First-principles data

Formula	Symmetry	Case	Method	Remark	Result
NiPd3Ti4	Cm	-	MACE-MPA-0 (machine-learned potential)	doubtful	ΔEf -0.48 eV per atom
monoclinic P3 Tc2	No. 12	-	DFT-HSE06	doubtful: it includes the strain energy of another functional's geometry	ΔEf -0.70 eV per atom
monoclinic Mo3 Se6 Te2 W1	No. 6	neutral tellurium vacancy (next to 2 Mo and 1 W), supercell of 24 atoms	DFT-HSE06	-	calculated max. energy gap near EF 0.725 eV; calculated E_LUMO − E_HOMO 0.725 eV
monoclinic Ag1 Ga1 Sr2	No. 11	sodium on the strontium site (next to 4 Ag and 3 Ga), on 1 of 16 sublattice sites	DFT-HSE06	-	ΔE_sub 0.65 eV
monoclinic Cd1 S7 Se1 Zn7	No. 6	neutral hydrogen interstitial, 32-site supercell, all Δμ = 0 relative to the elemental phases	DFT-HSE06	doubtful: it includes the strain energy of another functional's geometry	formation enthalpy 2.68 eV
tetragonal Au1 Mn1 Zn6	No. 123	-	DFT-PBEsol	-	elastic constant C13 105.9 GPa; elastic constant C33 138.9 GPa; elastic constant C44 63.78 GPa; largest atomic spin magnetic moment 3.021 μ_B; ν_VRH 0.342
tetragonal Co5 Mn1	No. 123	-	DFT-PBEsol	doubtful	ΔEf 0.04 eV per atom
tetragonal Ca6 Hf1 S2 Se6	No. 139	-	DFT-HSE06	-	atomic volume 26.6 Å³ per atom
cubic Co1 Mo1 Ti1 V1	No. 216	-	HISS	-	calculated electronic band gap 0.00 eV
Au2Sn3	P63/mmc	-	SG4	-	ΔEf -0.21 eV per atom
tetragonal Mn4 Ti5 W1(110) surface	No. 123	8.4 Å thick layer	DFT-PBEsol	-	DOS within ~0.2 eV of EF 1.158 states/eV per atom; spin polarization around the Fermi energy -23.69 %; largest atomic spin magnetic moment 1.929 μ_B
SrNi2Al9	P6/mmm	Pd substituting for Ni, 1 in 12	DFT-PBEsol	-	DOS within ~0.4 eV of EF 0.351 states/eV per atom
monoclinic S6 Sn3 Te2 Zr1	No. 8	bromine on the sulfur site (site 2 of 4), on 1 of 12 sublattice sites	DFT (LDA)	-	ΔE_sub -0.65 eV
cubic Cl6 Cs1 K1 Na1 U1	No. 216	-	OFR2	doubtful: the cell and its end members may not have kept one structure	mixing energy relative to Cs2NaUCl6 and K2NaUCl6 in the Fm-3m structure 0.591 meV per atom
trigonal Ba1 P2 Pd2 Sr1(11-20) surface	No. 164	6.2 Å thick layer	WC	-	calculated electronic band gap 0.00 eV
rhombohedral Ru1 Te6 V3	No. 148	-	BEEF-vdW	not the ground state	ΔEf -0.23 eV per atom
Pd5Cu3	Cmmm	neutral Pd vacancy (site 3 of 3), 32-atom cell, Pd-rich	DFT-PBEsol	-	formation enthalpy 1.48 eV
monoclinic Ba4 Ge1 I2 Te1	No. 10	-	SevenNet-l3i5 (machine-learned potential)	-	atomic volume 45.6 Å³ per atom
trigonal Ga1 N2 Y1(11-20) surface	No. 156	5.3 Å thick layer	DFT-PBEsol	-	electron affinity (EA) 2.69 eV
monoclinic Cd5 Hg7 S12	No. 6	-	DFT-r2SCAN	doubtful: it includes the strain energy of another functional's geometry	mixing energy relative to CdS and HgS in the R3m structure 3.634 meV per atom
monoclinic Gd2 Ge2 O7(110) surface	No. 12	16.6 Å thick layer	HSEsol	-	calculated electronic band gap 5.12 eV
orthorhombic ordered TaW0.75Mo0.25	No. 47	lead on the tantalum site (next to 4 Mo and 4 W), on 1 of 16 sublattice sites	OFR2	-	DOS within ~0.4 eV of EF 0.752 states/eV per atom
trigonal In2 S1(10-10) surface	No. 157	11.4 Å thick layer	SevenNet-0 (machine-learned potential)	doubtful	surface formation energy 0.15 J m⁻²
trigonal As1 I6 Mn1 Tl1(11-20) surface	No. 149	7.3 Å thick layer	DFT-PBEsol	-	mean nearest-neighbour distance 2.708 Å; film thickness measured between the outermost atomic centers 8.603 Å; shortest nearest-neighbor distance 2.581 Å